Computed values

At the r2SCANh level, Ag2Zn2In2Se5S (P1) shows an energy of mixing from AgZnInS3 and AgZnInSe3 in the Cm structure of 3.504 meV/atom.